First-principles data

non-crystalline SiO₂ with 4.1 surface OH groups per square nanometer, MoCl5 adsorbed on a full inhibitor layer of trimethoxy(propyl)silane (bound by Si(nPr)(OMe)3 + H* → SiC5H13O2* + CH4O; 2.8 per nm²), surface cell area 1.45 nm², p = 10 Pa
functional: transition-state theory on r2SCAN+rVV10
remark: not checked against measurements; one patch of a glass that a learned potential made; the slab has a lower form; with estimated vibrations
lg θeq for molecular adsorption at 400 °C, with no reactions considered: -9.5

non-crystalline Al₂O₃ with 7.2 surface OH groups per square nanometer, methanesulfonic acid adsorbed, surface cell area 1.11 nm², p = 10 Pa
functional: transition-state theory on ωB97M-V//r2SCAN+rVV10
remark: not checked against measurements; one patch of a glass that a learned potential made; the slab has a lower form
lg θeq for molecular adsorption at 250 °C, with no reactions considered: -1.0

clean TiN(100), tetrakis(dimethylamido)molybdenum adsorbed on a full inhibitor layer of acetic acid (bound by AcOH → C2H3O2* + ½ H2; 5.6 per nm²), surface cell area 1.78 nm², p = 10 Pa
functional: transition-state theory on r2SCAN+rVV10
remark: not checked against measurements; its electronic state is in doubt; with estimated vibrations
lg θeq for molecular adsorption at 250 °C, with no reactions considered: -10.4

W(110) (clean surface), (cyclopentadienyl)tris(dimethylamido)hafnium adsorbed on a full inhibitor layer of butanoic acid (bound by nPrCOOH → C4H7O* + O* + ½ H2; 4.0 per nm²), surface cell area 1.48 nm², p = 10 Pa
functional: transition-state theory on r2SCAN+rVV10
remark: not checked against measurements; with estimated vibrations
lg θeq for molecular adsorption at 250 °C, with no reactions considered: -6.1

a-Si₃N₄ surface bearing 4.3 NH₂ groups and 4.3 NH groups per nm², tetrakis(dimethylamido)hafnium adsorbed on a full inhibitor layer of butyltrihydroxysilane (bound by Si(nBu)(OH)3 + NH2* → SiC4H11O3* + NH3; 3.4 per nm²), less one molecule per cell,, surface cell area 1.16 nm², p = 10 Pa
functional: transition-state theory on ωB97M-V//r2SCAN+rVV10
remark: not checked against measurements; one patch of a glass that a learned potential made; the reference layer relaxed to a lower form; the slab has a lower form; with estimated vibrations
lg θeq for molecular adsorption at 250 °C, with no reactions considered: -3.0

Ru(0001) (clean surface), tetrakis(ethylmethylamido)hafnium adsorbed on a full inhibitor layer of 3-hexyne (bound by hexyne → C6H9* + ½ H2; 3.2 per nm²), surface cell area 1.57 nm², p = 10 Pa
functional: transition-state theory on rev-vdW-DF2//r2SCAN+rVV10
remark: not checked against measurements; with estimated vibrations
lg θeq for molecular adsorption at 250 °C, with no reactions considered: -10.7

amorphous HfO2 with 6.7 OH per nm², bis(cyclopentadienyl)dimethylhafnium adsorbed on a full inhibitor layer of acetic acid (bound by AcOH + OH* → C2H3O2* + H2O; 6.7 per nm²), less one molecule per cell,, 1.19 nm² cell, gas at 10 Pa
functional: transition-state theory on ωB97M-V//r2SCAN+rVV10
remark: not checked against measurements; one patch of a glass that a learned potential made; with estimated vibrations
lg θeq for molecular adsorption at 250 °C, with no reactions considered: -6.5

Cu(111) (clean surface), tricarbonyl(trimethylenemethane)ruthenium adsorbed on a full inhibitor layer of butylamine (bound by BuNH2 → C4H10N* + ½ H2; 6.1 per nm²), surface cell area 1.48 nm², p = 10 Pa
functional: transition-state theory on optB88-vdW//r2SCAN+rVV10
remark: not checked against measurements; with estimated vibrations
lg θeq for molecular adsorption at 250 °C, with no reactions considered: -10.6